We ran r²SCAN-D4//ωB97X-D3(BJ) on O atom elimination from TeOF₄ upon gas-phase electron capture to leave the TeF₄⁻ anion (remark: not checked against measurements) and found that its thermodynamic threshold (T = 0 K) is -0.22 eV.
We ran CCSD(T)//ωB97X-D3(BJ) on the oxidative addition reaction IrCl₃ + NH₃ → IrH(NH₂)Cl₃ in the gas phase (remark: the same calculation in ωB97M-V missed its lab check on activation energies; a large T1 diagnostic; strong spin-orbit coupling is left out; its basis overbinds saddles with such heavy atoms, so the barrier is probably too low) and found that its enthalpic barrier at 298 K from infinitely separated reactants along the triplet reaction path is -11.6 kJ mol⁻¹.
When (Be, W) co-doped rutile TiO₂ with 1 Be and 1 W on Ti sites in 8 formula units (space group P1, lowest-energy configuration sampled, fully relaxed at zero pressure, a ≤ b in the parent rutile frame) is calculated with LDA (remark: not checked against measurements; the rutile cell is partly reconstructed), the unit cell parameter a is 4.552 Å, the b lattice parameter is 4.647 Å, the c-axis lattice constant is 2.899 Å, the Vf.u. is 30.66 Å^3 and the max. cell-angle deviation from 90° is 0.4 °.
We ran r²SCAN+rVV10 on rescaled rev-vdW-DF2 geometries on a substitutional Sn atom in the topmost atomic layer of the stepped Rh(211) surface (remark: the same calculation in rev-vdW-DF2 missed its lab check on pure metals; the slab may have a lower magnetic state) and found that its Sn-for-Rh substitution energy vs. α-Sn(s) and Rh(s) is -2.62 eV and its E_segr from a like site at 4.5 Å depth to this site (negative if exothermic) is -2.14 eV.
We ran ωB97M-V//ωB97X-D3(BJ) on gaseous CHClI2 (name: chlorodiiodomethane) and found that its C 2p character of the excess-electron orbital in the fragmented anion is 69 %, its Cl 3p character of the excess-electron orbital in the fragmented anion is 13 %, its I 5p character of the excess-electron orbital in the fragmented anion is 11 %, its excess-electron MO character beyond the occupied free-atom AO shells in the dissociated anion is 5 % and its r_rms of the excess-electron orbital (fragmented anion) is 1.6 Å.
When a stack of monoclinic HfO2(010) between TiN(001) electrodes with 7.5 more O per nm² is calculated with GGA-PBEsol (remark: one small model of the interface), the areal density of electrons transferred to the electrode (Bader) is -7.86 per nm².
We ran transition-state theory on r²SCAN+rVV10 on the reaction CH3* + H* → CH2* + H2(g) (elimination from an adsorbed fragment; the group's H leaves with the other site's H) at an atom of a step's edge and the lower terrace's nearest (C-CH3 and Si-H) on stepped (0001) surface of 4H-SiC (bilayer step height), all other surface sites capped by H (in-plane supercell area 2.62 nm²) (remark: not checked against measurements) and found that its log10 of the rate constant in s⁻¹ at 1100 °C is 1.0, its log10 of the rate constant in s⁻¹ at 1350 °C is 2.9 and its log10 of the rate constant in s⁻¹ at 1600 °C is 4.3.
When Au at an interstitial site in cubic aluminum arsenide (each chemical potential set to the energy per atom of the pure element) is calculated with HSE (remark: a lower state may be missing; not checked against measurements), the E_form (EF at midgap) is 2.11 eV, the defect charge state q (EF at midgap) is 1 e, the defect formation energy ΔHD,q (q = +1, EF = EV) is 1.07 eV, the defect formation energy ΔHD,q (q = 0, EF = EV) is 2.71 eV and the defect formation energy ΔHD,q (q = -1, EF = EV) is 4.44 eV.
We ran r²SCAN-D4//ωB97X-D3(BJ) on electron-attachment-induced fragmentation of gaseous Sb(CF₃) into CF₃⁻ and a neutral antimony atom (remark: not checked against measurements) and found that its thermodynamic threshold (T = 0 K) is 0.46 eV.
When the gas-phase ligand exchange Si(CH3)3(N(CH3)2) + BH3 → SiH(CH3)3 + BH2N(CH3)2 is calculated with transition-state theory with Eckart tunneling on ωB97M-V//ωB97X-D3(BJ) (remark: not checked against measurements; overstated, as the saddle lies below the reactants), the common logarithm of the high-pressure limiting rate coefficient in cm³ molecule⁻¹ s⁻¹ at 100 °C is -10.7, the common logarithm of the high-pressure limiting rate coefficient in cm³ molecule⁻¹ s⁻¹ at 200 °C is -11.5, the common logarithm of the high-pressure limiting rate coefficient in cm³ molecule⁻¹ s⁻¹ at 300 °C is -12.1 and the common logarithm of the high-pressure limiting rate coefficient in cm³ molecule⁻¹ s⁻¹ at 400 °C is -12.4.
When the reaction [C4H9O3P]H* + HfCl4 → [C4H9O3P]HfCl3* + HCl at a full inhibitor layer of butylphosphonic acid (bound by BuPO3H2 + OH* → PC4H10O3* + H2O; 3.4 per nm²), less one molecule per cell, on amorphous SiO₂ surface with an OH density of 4.1 nm⁻² (in-plane cell area 1.45 nm²) is calculated with rev-vdW-DF2//r²SCAN+rVV10 (remark: not checked against measurements; from a constrained structure, not a true saddle; one patch of a glass that a learned potential made; the constraint may raise the top; the products lie above the transition state; the slab has a lower form), the energy of the transition state with respect to the separated reactants is -1.54 eV.
When an O atom (neighbours Ga at 1.78 Å (which has 3 O), Ga at 1.89 Å (6 O), Zn at 1.95 Å (4 O); 3.06 Å from the defect) at an O vacancy (charge +1; the missing O was bonded to 2 Ga and 1 Zn; nearest metals Ga at 1.7 Å, Ga at 1.8 Å, Zn at 2.0 Å, In at 3.7 Å and Zn at 3.8 Å) in amorphous form of InGaZnO₄ is calculated with LAK on r²SCAN geometries (remark: a learned potential made the glass; this form is never the stable one in HSE06), the spin-up minus spin-down s-electron count in the atomic PAW sphere is 0.004 electrons and the p-orbital spin population in the atom's PAW sphere is 0.050 electrons.
When I41/amd TiO₂ (anatase) as a freestanding (100) slab 8 cation layers thick (under -2% biaxial strain, clean surfaces) is calculated with r²SCAN on r²SCAN+rVV10 geometries (remark: not checked against measurements; these methods wrongly put other TiO2 phases below rutile), the energy relative to the bulk rutile (P42/mnm) phase without strain is 192.7 meV per cation and the energy of the equally strained crystal that it was cut from relative to the bulk rutile (P42/mnm) phase without strain is -7.1 meV per cation.
When the reaction H(g) + H* → H2(g) (abstraction by a radical) at a surface Si atom on biaxially strained H-covered Si(001)-(2×1), ε = +3.0% (in-plane supercell area 2.51 nm²) is calculated with RPBE//r²SCAN+rVV10 (remark: not checked against measurements), the reaction energy ΔE, separated reactants → separated products is -1.24 eV, the E(adsorbed products) − E(separated reactants), before desorption is -1.24 eV and the desorption energy of the gaseous product is 0.00 eV.
When a W-site vacancy in pentatungsten trisilicide (I4/mcm) (Wyckoff multiplicity 4, site symmetry -42m) is calculated with PBEsol + dilute-defect thermodynamics with r²SCAN vibrations (remark: the same calculation in r2SCAN missed its lab check on diffusion in compounds), the base-10 logarithm of the equilibrium number of defects per lattice site at 400 °C in the stoichiometric compound is -5.2, the log₁₀ of the thermal-equilibrium defect concentration per lattice site at 400 °C for an 0.2 at.% Si excess is -3.0 and the log₁₀ of the thermal-equilibrium defect concentration per lattice site at 400 °C for an 0.2 at.% W excess is -6.4.
When rock salt Al0.67Sc0.33N with La on 8.33% of the cation sites (stress-free, one quasi-random Al28Sc16La4N48 cell) is calculated with r²SCAN+rVV10, the ECN of Al is 4.9, the average bond length of Al is 2.022 Å, the ECN of Sc is 5.3, the average bond length of Sc is 2.184 Å, the ECN of La is 5.5 and the average bond length of La is 2.421 Å.
We ran rev-vdW-DF2 on the reaction chd* → cyclo[CH2CHCHCHCHCH]* + H* on Ir(111) precovered with 11.6 F per nm² (1.03 nm² cell, chd: 1,3-cyclohexadiene) (remark: this method missed its lab check on clean surfaces' barriers; any barrier to entering the layer is left out) and found that its transition-state energy referenced to the vapour-phase reactant is -2.71 eV.
We ran r²SCAN on a Ti atom (bonded to 5 N at 2.01 to 2.15 Å; 3.0 Å from the defect's centre; in the electrode's outer plane) at C on O's site (2.7 Å into the amorphous SiO2 from the electrode's outer plane) in a stack of amorphous SiO₂ capacitor with TiN(001) electrodes and 1.7 excess O atoms per nm² (remark: one small model of the interface; atoms move off their sites) and found that its ground-state Bader charge of Ti is 1.87 e.
We ran PBEsol + Kubo-Greenwood on randomly distributed N vacancies in zirconium mononitride (Fm3̄m) (N-site fraction 6%, overall site fraction 2.9/100, no phonons, direction-averaged) (remark: not checked against measurements) and found that its ρ_res is 31.9 micro-ohm cm and its ρ_res/c (c = defect concentration) is 11 μΩ cm per % of sites.
We ran optB88-vdW//rev-vdW-DF2 on the reaction CH3* → CH2* + H* on Ru(10-15) (remark: not checked against measurements) and found that its reaction energy E_rxn, non-interacting separate adsorbates is 0.00 eV.
We ran r²SCAN + Boltzmann transport on bcc W(100) with a flat, clean surface (primitive surface cell) (remark: this method missed its lab check; the bare face reconstructs in a wider cell) and found that its non-specularity 1 − p of electron scattering (0 if specular) is 0.671, its excess resistivity × film thickness per surface, thick-film limit is 13.04 μΩ cm nm, its diffuse fraction (1 − p) for the unrelaxed atomic positions, 0 for mirror-like reflection is 0.597 and its dρ/d(1/t) per surface in the thick-film limit for specularity parameter p = 0 is 19.45 μΩ cm nm.
When the gas-phase reaction P(OiPr)3 → P(OH)(OiPr)2 + propene is calculated with PBE0-D3(BJ), the transition-state imaginary wavenumber (magnitude) is 1488 cm-1, the transition-state C-H bond length (bond being broken) is 1.263 Å, the transition-state O-C bond length (bond being broken) is 2.205 Å and the forming O-H bond length in the transition state is 1.441 Å.
We ran B2GP-PLYP-D3(BJ)//ωB97X-D3(BJ) on gaseous InHF2 (name: difluorohydridoindium) (remark: not checked against measurements) and found that its ionization energy without geometry relaxation is 12.71 eV, its adiabatic IP (cation undergoes rearrangement) is 8.84 eV, its EA_vert is 0.21 eV, its adiabatic electron affinity (EA_a) is 1.51 eV and its VDE (anion) is 2.56 eV.
We ran r²SCAN-D4//ωB97X-D3(BJ) on the gas-phase reaction MoCl5 + SiH(OSiH3)3 → Mo(Si(OSiH3)3)Cl4 + HCl (second reactant: a molecular model of a hydride; surface modeled: silica) (remark: not checked against measurements; another of the model's groups binds in the highest saddle, which may lie too low) and found that its doublet TS enthalpy relative to isolated reactants (T = 298 K) is 58.2 kJ mol⁻¹.